Q: What does RPBE//rev-vdW-DF2 give for atomic O adsorbed on Ir(111) precovered with 1.9 (Cp) per nm² (1.61 nm² cell) (remark: the same calculation in rev-vdW-DF2 missed its lab check on clean surfaces; the layer has a lower arrangement that the search missed)?
A: The ΔE_form (ref. H2O(g) and H2(g)) is 0.93 eV.

Task: estimate the HSE06//r²SCAN+rVV10 result for an isolated Au adatom on clean m-HfO2(-111) (remark: the same calculation in r2SCAN+rVV10 missed its lab check on barriers).
Answer: hopping barrier along the easiest diffusion direction 0.288 eV and Ed (hopping, second easiest direction) 0.335 eV

Task: estimate the r²SCAN+rVV10 with PBEsol's Born charges and ε∞ result for Al-doped BaTiO3 perovskite with 1 Al on Ti sites and 1 interstitial hydrogen per 8 f.u. (lowest-energy configuration found, zero stress, space group P1, pseudocubic axes a ≤ b ≤ c, single-domain response at 0 K and constant strain) (remark: this method missed its lab check; the cell is polar, so this may be a frozen ferroelectric's response).
Answer: differential permittivity along a averaged over fields from −1 to +1 MV/cm 135, electric-field-induced polarisation at 1 MV/cm along the stiffer of the ±a directions 11.38 μC cm⁻², energy storage density at 1 MV/cm along the a axis, in the stiffer sense 4.91 J/cm³, a-axis polarisation induced by a field of 1 MV/cm in the more polarisable sense 12.31 μC cm⁻² and energy stored per unit volume at 1 MV/cm along a, in the more easily polarised sense 4.14 J/cm³

Task: estimate the rev-vdW-DF2 result for Al/Ru-terminated RuAl(110) with adsorbed CH2C(C)C(C)CH2 (remark: this method missed its lab check).
Answer: ΔE_form (ref. CH4(g) and H2(g)) 6.42 eV

Q: What does PBEsol on HSE06 geometries give for an In dopant on a Sn site next to a Nb dopant on a Sn site in rutile tin(IV) oxide (charge +1, spin 1/2, about Cs symmetry, nucleus: Sn with 6 O at 1.99 to 2.16 Å, 2.16 Å from the atom with the most spin) (remark: the isotropic part lacks core polarization)?
A: The isotropic ¹¹⁹Sn hyperfine coupling constant A_iso is 125 MHz and the axial component b of the tin-119 hyperfine tensor (A∥ = A_iso + 2b) is 2.56 MHz.

Task: estimate the DD-r²SCAN + one-dimensional multiphonon theory with HSE06 coupling result for interstitial In in zinc-blende InP (space group F-43m) (net spin 0 μB at charge +3 and 1 μB at charge +2) (remark: other routes probably dominate; depends on where the coupling is taken; such values missed their lab check badly, and real capture can be far faster).
Answer: hole-capture cross section of the +2 charge state at 300 K, direct multiphonon process 1.3e-23 cm²

Q: What does B3LYP-D4/C-PCM give for the second intermediate in the F⁻-mediated aqueous cleavage of the Si-O bond of the SiO2 model cluster Si(OSiH3)F2-OSiH3 (6 further explicit waters, etchant at 1 mol/L, associative path; at this point: adduct)?
A: The Si–O(leaving group) distance is 1.748 Å.

Q: What does RPBE on r²SCAN geometries give for Sb on Ta's site in amorphous Ta50N32O18 (mean over sites) (remark: not checked against measurements; a learned potential made the glass; other atoms move most in some hops; some hops differ from the host atom's; only 2 sites gave a value; sites were chosen for an easy hop of the host's atom)?
A: The vacancy-hop activation energy relative to Ta self-diffusion (migration barrier difference minus binding energy) is -0.23 eV.

Task: estimate the LAK ΔSCF on r²SCAN geometries result for an O atom (neighbours Ga at 1.89 Å (which has 4 O), Ga at 1.92 Å (4 O), Ga at 1.94 Å (4 O); 2.19 Å from the defect) at an O vacancy (charge +2; the missing O was bonded to 3 Ga; nearest metals Ga at 1.7 Å, Ga at 1.9 Å, Ga at 2.5 Å, Ga at 3.3 Å and Zn at 3.3 Å) in amorphous GaZnO_x (Ga/Zn = 2/1) (remark: not checked against measurements; a learned potential made the glass; includes a lasting rearrangement of the glass; without the cell's charged background, about 0.2 eV higher per unit of positive charge).
Answer: O 1s chemical shift in binding energy, referenced to the average of all O sites in the defect-free film 0.72 eV

Q: What does HSE06 on r²SCAN geometries give for a Zn atom (bonded to 5 O at 1.94 to 2.23 Å) in amorphous Ga-Zn oxide (Ga:Zn = 1:2) (defect-free, quenched sample 4) (remark: such values missed their lab check; a learned potential made the glass)?
A: The C_Q(⁶⁷Zn) is 28.3 MHz.

Q: What does LDA on r²SCAN+rVV10 geometries give for a slab model of the orthorhombic Pca21 ZrO2 (011) surface (free-standing, 8 cation layers) (polar direction [001], 1×2 periodicity, OH⁻/H⁺ adsorbed on the positive/negative surface, 3 of each ion per 76 Å² cell) (remark: not checked against measurements; includes the effect of the field from its faces' net charge; the bare film is only metastable; it may have no barrier to the lower form; only metastable)?
A: The reaction energy relative to the bare film per pair of charges added to the surfaces, with uptake of H2O (negative if favorable) is -2.630 eV.

Task: estimate the HSE06 on r²SCAN geometries result for an O atom (bonded to 1 In and 2 Ga; 3.00 Å from the defect) at an O vacancy holding one H (charge +1; as H on metal; the missing O was bonded to 1 In and 2 Ga; nearest metals Ga at 1.6 Å, In at 2.2 Å, Ga at 2.8 Å, In at 3.4 Å and Ga at 3.6 Å) in amorphous In-Ga oxide (In:Ga = 1:1) (remark: such values missed their lab check; a learned potential made the glass; includes a lasting rearrangement of the glass).
Answer: ¹⁷O NMR quadrupolar coupling parameter C_Q 2.80 MHz